First-principles data

We ran LAK on r2SCAN geometries on an O atom (neighbours Ga at 1.84 Å (which has 4 O), Zn at 1.92 Å (4 O), In at 2.06 Å (5 O); 2.42 Å from the defect) at interstitial H (charge 0; as H on metal; nearest metals Zn at 1.8 Å, Ga at 2.5 Å, Ga at 2.9 Å, Ga at 3.0 Å and Ga at 3.1 Å) in amorphous indium gallium zinc oxide with an atomic ratio of In:Ga:Zn = 1:2:1 (remark: a learned potential made the glass; this form is never the stable one in HSE06) and found that its isotropic ¹⁷O hyperfine constant a_iso is -40.1 MHz, its ¹⁷O hyperfine principal value (smallest in magnitude) is -28.0 MHz, its intermediate-magnitude principal value of the ¹⁷O hyperfine tensor is -28.3 MHz and its largest-magnitude principal component of the oxygen-17 hyperfine interaction is -64.0 MHz. We ran transition-state theory on r2SCAN+rVV10 on the reaction Si-CH3 + NH3 → Si-NH2 + CH4 of one molecule with one Si-CH3 bond in methylated silica glass (SiCOH) with three Si atoms for every two methyl groups (simulation cell Si27C18O45H54) (for one representative 1.84 Å Si–C bond, attacked Si coordinated by 3 O and 1 C, leaving C by 3 H and 1 Si, at 109°, 110° and 113° to the breaking bond) (remark: not checked against measurements; the glass is a bond-switching model; no tunnelling or back reaction) and found that its lg A at 900 °C (prefactor A in s⁻¹, incl. ZPVE contribution) is 11.8. We ran PBE0-D3(BJ)//ωB97X-D3(BJ) on gaseous c-Si5H10 (name: cyclopentasilane) and found that its vertical IP is 9.20 eV and its adiabatic ionization potential is 8.66 eV. We ran RPBE on r2SCAN geometries on an Al atom occupying a Ta lattice site in NTa in P-6m2 (remark: not checked against measurements) and found that its Al impurity formation energy, referenced to bulk Al and bulk Ta is 2.33 eV. We ran ωB97M-V//PBE0-D3(BJ) on the gas-phase reaction ZrCl3(StBu) → ZrCl3(SH) + Me2C=CH2 (remark: not checked against measurements) and found that its heat of reaction at 298 K (ΔH, negative if exothermic) is 77.8 kJ/mol, its Gibbs free energy change of the reaction at 298 K and 1 bar is 20 kJ/mol, its Gibbs free energy change of the reaction at 500 K and 1 bar is -21 kJ/mol and its Gibbs free energy change of the reaction at 700 K and 1 bar is -62 kJ/mol. We ran ωB97M-V/SMD//B3LYP-D4 on Si(CH3)2F–OSiH3 + OH⁻(aq) (Si–O cleavage, low-k SiCOH cluster model) (3 extra explicit H2O, [etchant] = 1 M, associative pathway) (remark: this method missed its lab check) and found that its gas-phase electronic energy component of the Gibbs free energy of activation at 25 °C is -74.9 kJ/mol, its ΔΔG‡_solv (continuum model, 25 °C) is 57.7 kJ/mol, its zero-point energy contribution to the Gibbs free energy of activation at 25 °C is 10.1 kJ/mol, its thermal enthalpy contribution to ΔG‡ at 25 °C is -3.1 kJ/mol and its −TΔS‡ at 25 °C is 59.3 kJ/mol. When the reaction BuPO3H2 → C4H10O3P* + H* (by C-H scission; BuPO3H2 = butylphosphonic acid) on clean Co(0001) (surface cell area 1.47 nm², p = 10 Pa) is calculated with transition-state theory on rev-vdW-DF2//r2SCAN+rVV10 (remark: this method missed its lab check on sticking probabilities; assumes that the H is carried off; with estimated vibrations), the log10 of the net turnover frequency in s⁻¹ at 150 °C, neglecting competing reactions is 3.5, the log10 of the net turnover frequency in s⁻¹ at 250 °C, neglecting competing reactions is 2.5, the log10 of the net turnover frequency in s⁻¹ at 350 °C, neglecting competing reactions is 1.8 and the log10 of the net turnover frequency in s⁻¹ at 450 °C, neglecting competing reactions is 1.4. When the dissociative attachment of a free electron to TaO2Br (gas phase, products TaO2⁻ and Br) is calculated with CCSD(T)//ωB97X-D3(BJ) (remark: not checked against measurements), the thermodynamic threshold energy at 0 K is 1.49 eV. We ran scalar-relativistic CCSD(T) on an isolated pair of neutral Zn and Mo atoms (lowest electronic state found, spin-unrestricted) (remark: unlike r2SCAN's) and found that its net number of unpaired electrons at 1.5 Å is 2. We ran scalar-relativistic r2SCAN on the oxygen–tungsten neutral-atom pair in isolation (state: lowest found, energy reference: free atoms) (remark: not checked against measurements; lacks spin-orbit coupling, which matters here) and found that its pair interaction energy at an interatomic distance of 0.8 Å is 144.8 eV, its pair interaction energy at an interatomic distance of 0.9 Å is 80.64 eV, its pair interaction energy at an interatomic distance of 1 Å is 44.18 eV, its pair interaction energy at an interatomic distance of 1.1 Å is 22.14 eV, its pair interaction energy at an interatomic distance of 1.2 Å is 8.843 eV and its pair interaction energy at an interatomic distance of 1.3 Å is 0.912 eV. When interstitial H in Pd2Si in P-62m (another low site, H next to 3 Pd and 1 Si, 1.66 Å from the nearest ideal Pd site) is calculated with r²SCAN (remark: rough, from a coarse k-mesh), the V_rel is 4.0 Å³. We ran harmonic transition-state theory on rev-vdW-DF2 on MoO(C2H5)Cl3* → MoOCl3* + C2H5* on Mo(110) (remark: this method missed its lab check on barriers; only an estimate, as no saddle converged) and found that its log₁₀ of the forward rate constant k_f (s⁻¹) at 200 °C is 9.8, its log₁₀ of the forward rate constant k_f (s⁻¹) at 300 °C is 10.3, its log₁₀ of the forward rate constant k_f (s⁻¹) at 400 °C is 10.7 and its log10 k_b (s⁻¹ per site, unit coverages) at 300 °C is 0.1.